Calculated properties

Crystal  Space group  System  Method  Heat of solution of Cu [eV]  Heat of solution of Cu at saturation [eV]  Change of volume by one atom of Cu [Å³]  Excess of the heat at saturation over that from the element [eV]
OsTa2W  Fm-3m  Cu as a dilute alloying solute  r2SCAN  0.37  0.37  -2.6  0.00
Mo5Ta2  R-3m  Cu as a dilute alloying solute  r2SCAN  1.69  1.69  -2.6  0.00
Ti6C5  C2/m  dilute Cu solute  r2SCAN  2.57  2.61  9.0  0.04
Fe4GaMn  P-1  Cu as a dilute alloying solute  r2SCAN  0.15  0.40  -2.7  0.25
C3Mo2Nb2  C2/m  Cu as a dilute alloying solute  r2SCAN  2.02  2.02  -1.2  0.00
Rh7Ru5  Cmmm  Cu as a dilute alloying solute  r2SCAN  0.25  0.25  -1.2  0.00
MoNb2Ti  F-43m  Cu as a dilute alloying solute  r2SCAN  -0.26  0.09  -5.5  0.35
HfZr3N2  P-3m1  dilute Cu solute  r2SCAN  1.78  2.32  10.9  0.54